Simulation summary

r2SCAN, intrinsic part, bands filled at 300 K predicts that TiTaN (P4/nmm) has a spin Hall conductivity in r2SCAN of -846 ħ/e S/cm and a spin Hall conductivity in r2SCAN with the spin along its own flow of 220 ħ/e S/cm. r²SCAN predicts that MgGa5O8 (F-43m) has a volume of 10.6 Å³ per atom. r2SCAN+U gives SnTiO4 (Cmmm, no. 65) a calculated band gap of 2.36 eV. phonons alone in r2SCAN, at 300 K gives Ga3ZnPr (I4mm, no. 107) a mean free path of electrons at 300 K in r2SCAN, with any correction for spin-orbit coupling of 12.2 nm and a phonon-limited resistivity at 300 K in r2SCAN, with any correction for spin-orbit coupling of 22.05 μΩ cm. Boltzmann equation in r2SCAN+rVV10 predicts that Sn2SrP2 (R-3m, no. 166) has a share of the lattice thermal conductivity that is tunnelling between modes at 300 K by the Boltzmann equation in r2SCAN of 1.41 % and a mean width of the phonons, as a share of their frequency, at 300 K by the Boltzmann equation in r2SCAN of 0.87 %. Meep, on r2SCAN gives Ba4Bi3O10 (I4/mmm) a contrast of the mask's dense lines of 100 % and a mask's difference in best focus between two pitches of 14.3 nm. r²SCAN gives TaTi3C4 (Pm-3m, no. 221) a phonon-limited resistivity at 300 K of 14.0 μΩ cm. GGA-PBEsol predicts that a (310)-oriented Ta3ZrN4 surface (Pm-3m, no. 221) (remark: perhaps lowered by a distortion) has a surface energy of 1.83 J/m². r2SCAN, with independent particles predicts that Mn2Ru4GaGe (R-3m) has a film's extinction coefficient k at 248 nm of 2.64 and a film's refractive index n at 248 nm of 1.52. r²SCAN predicts that a (001)-oriented GaNi5Fe2 surface (Fmmm, no. 69) has a work function of 4.65 eV. GGA-PBEsol gives Sc7Ge2Te2 (Imm2, no. 44) a magnetic moment of 0.00 μB per atom. HSEsol predicts that Ag2S3 (Fdd2) has a calculated least direct gap of 1.97 eV, a calculated band gap with spin-orbit coupling of 1.93 eV, a density of 4.48 g/cm³ and an energy above competing phases of 56 meV/atom. an optimally tuned hybrid (PBE-based, with a spin-orbit correction) gives B20 ruthenium monosilicide a calculated excess of the least direct gap over the band gap, by the optimally tuned hybrid of 0.10 eV. r²SCAN gives AuSrO2 (C2/m, no. 12) a calculated least direct gap of 2.10 eV. a fit to the RPA's screening (on r2SCAN's bands) gives MoSb2O6 (P-1, no. 2) an inverse range of the screening of 1.32 Å⁻¹. r2SCAN+rVV10 gives the (105) surface of NaPb4S5 (Immm) a work function of 4.89 eV. the Boltzmann equation for a metal (on r2SCAN's electron-phonon coupling, with PBEsol's spin-orbit correction) gives W (Pm-3n) a mean free path of electrons at 300 K of 9.9 nm, a phonon-limited resistivity at 300 K of 26.36 μΩ cm, a resistivity at 300 K of a square wire 8 nm wide in r2SCAN, with any correction for spin-orbit coupling of 53.0 μΩ cm, a Drude lifetime of the electrons at 300 K in r2SCAN, with any correction for spin-orbit coupling of 17.9 fs, a ratio of the highest to the lowest resistivity by direction in r2SCAN, with any correction for spin-orbit coupling of 1.00 and a phonon-limited resistivity at 300 K along the best direction in r2SCAN, with any correction for spin-orbit coupling of 26.36 μΩ cm. In experiments on it, the resistivity is 200 μΩ cm (β-W (A15), metastable phase stabilised by small amounts of oxygen). r2SCANh predicts that double perovskite LuBa2SbO6 has a magnetic moment of 0.00 μB per atom. r2SCAN+U predicts that RuAu2CuO4 (P2/m, no. 10) has a free path beyond which half of the heat is carried at 300 K by the Boltzmann equation in r2SCAN+U of 21.4 nm and a share of the heat-carrying phonons' scattering that is by four-phonon collisions at 300 K by the Boltzmann equation in r2SCAN+U of 16.0 %. r²SCAN predicts that Zn2Ag3SbO6 (R-3c, no. 167) has a density of 7.12 g/cm³, an energy above competing phases of -55 meV/atom and a cohesive energy of 3.72 eV/atom. G0W0@r2SCAN predicts that KAsTe2 (C2, no. 5) has an electrons' onset of fast impact ionisation by G0W0 of 4.48 eV, a holes' onset of fast impact ionisation by G0W0 of 2.7 eV, a lifetime of electrons 15 eV above the conduction bottom by G0W0 of 0.47 fs and a calculated band gap by G0W0, as the ionisation rates use it of 1.45 eV. r2SCAN+U gives Co2Ge3O8 (Pmn21, no. 31) (remark: the magnetic order is undecided) a largest atomic moment of 2.61 μB, a magnetisation of 0.00 T and a lead of parallel spins over the best other order of -4 meV per magnetic atom. HSE06 predicts that Cu2RaO2 (I41/amd, no. 141) has a lattice thermal conductivity along a at 300 K by the Boltzmann equation in HSE06 of 3.55 W/(m K), a lattice thermal conductivity along b at 300 K by the Boltzmann equation in HSE06 of 3.55 W/(m K), a lattice thermal conductivity along c at 300 K by the Boltzmann equation in HSE06 of 1.96 W/(m K), a free path beyond which half of the heat is carried at 300 K by the Boltzmann equation in HSE06 of 12.4 nm, a mean lattice thermal conductivity with one isotope of each element at 300 K by the Boltzmann equation in HSE06 of 3.05 W/(m K) and a share of the heat-carrying phonons' scattering that is by four-phonon collisions at 300 K by the Boltzmann equation in HSE06 of 16.2 %. r2SCAN with independent particles and HSE06's gap gives cubic Sc2O3 (Ia-3) (gap: HSE06, wavelength: 589, thickness: 500) a spread of the onset of absorption between polarisations of 0.00 eV, an absorption coefficient at 589 nm of 0.00 per μm, a limiting solar efficiency of a film 500 nm thick of 0.0 %, an electronic permittivity by independent particles of 3.91 and a Abbe number of 40.9. As measured, it has an electronic permittivity of 4 (square of refractive index).